compound  symmetry  method  nearest neighbours (B–B) [Å]  nearest neighbours (Ti–B) [Å]  nearest neighbours (W–B) [Å]
Ti2WB6  P6/mmm, #191  DFT-r2SCAN  1.74  2.37  2.38